{"compound": "NiRh2MgC", "space_group": "P4/mmm", "system": "(110) biaxial strain, ε∥ = -2.4%, ε⊥ = 0", "method": "DFT (r2SCAN)", "lowest optical-branch frequency at the BZ center (negative for an imaginary mode) [cm^-1]": 67.90}
{"compound": "K3EuBi2S6", "space_group": "C2/m", "method": "MACE-MPA-0 (machine-learned potential)", "bulk modulus K [GPa]": 35}
{"compound": "Ta2MoPd", "space_group": "P4/mmm", "method": "PET-MAD-S 1.6 (machine-learned potential)", "cell volume per atom [Å3/atom]": 16.6}
{"compound": "RuTi3", "space_group": "Cmcm", "method": "MACE-MPA-0 (machine-learned potential)", "Debye temperature from elastic constants [K]": 350.5}
{"compound": "Pt2Ru", "space_group": "P-3m1", "method": "SevenNet-0 (machine-learned potential)", "cell volume per atom [Å3/atom]": 15.1}
{"compound": "Ga2In4As3Sb3", "space_group": "P3m1", "system": "+1% axial strain in the [1-100] direction", "method": "DFT (r2SCAN)", "cell volume per atom [Å3/atom]": 30.1}
{"compound": "Sc3BiSe4Te2", "space_group": "Cm", "method": "r²SCAN+rVV10", "cell volume per atom [Å3/atom]": 27.3}
{"compound": "SnCuAsTe", "space_group": "R3m", "method": "DFT-PBEsol", "lowest optical-branch frequency at the BZ center (negative for an imaginary mode) [cm^-1]": 37.53}